{"formula": "H interstitial at the coincidence-lattice interface between tetragonal MoSi2(110) and Si-terminated 3C-SiC(111)", "case": "one solute atom per 0.71 nm², matched at 4:9 surface cells, rotated by 0.1°, SiC strained by -2% and -2.3%", "xc": "DFT (r2SCAN)", "remark": "not checked against measurements; an idealized interface, with no sites tried inside the SiC", "free-surface segregation energy from an interstitial site in bulk MoSi2 (negative if bound) (solute on the MoSi2 fracture surface) [eV]": -1.50}
{"formula": "interstitial O at the MoSi2(110)/TaN(0001) coincidence interface (tetragonal MoSi2, Ta-terminated WC-type TaN)", "case": "one solute atom per 0.71 nm², matched at 4:9 surface cells, rotated by 0.1°, TaN strained by 2.8% and 2.5%", "xc": "DFT (r2SCAN)", "remark": "not checked against measurements; an idealized interface, with no sites tried inside the TaN; the host has moments that may be an artifact; the conductor would break within itself first", "free-surface segregation energy from an interstitial site in bulk MoSi2 (negative if bound) (solute on the TaN fracture surface) [eV]": -7.02}
{"formula": "interstitial N at the coincidence interface of tetragonal MoSi2(110) with N-terminated TiN(111)", "case": "one solute atom per 0.71 nm², matched at 4:9 surface cells, rotated by 0.1°, TiN strained by 0.9% and 0.6%", "xc": "DFT (r2SCAN)", "remark": "not checked against measurements; an idealized interface, with no sites tried inside the TiN; the fracture surfaces are metastable", "free-surface segregation energy from an interstitial site in bulk MoSi2 (negative if bound) (solute on the TiN fracture surface) [eV]": -2.45}